| Compound | Space group | Functional | Lowest ω_opt(Γ) (< 0 if imaginary) [cm-1] |
|---|---|---|---|
| monoclinic nickel telluride Ni5Te8 | C2/m | PET-OMat-S (machine-learned potential) | 57.41 |